formula  symmetry  theory  result
C22H17N  C2  r2SCAN+rVV10  elastic constant (C46) 1.9 GPa
Pt3AlO8  R-3m  r2SCAN+rVV10  interband ε2 (0.5 eV) 9.8; interband ε2 (0.75 eV) 2.8; interband ε2 (1 eV) 2.0; interband ε2 (1.25 eV) 2.3; interband ε2 (1.5 eV) 2.8; interband ε2 (2 eV) 0.62
MoCoSi  P21/m  r²SCAN  states at the Fermi level 0.56 per eV per atom
ScPt5Zn4  P4/mmm  r²SCAN  colour CIELAB (L*) 81; colour CIELAB (a*) 2; colour CIELAB (b*) 5; colour CIELAB (C*) 5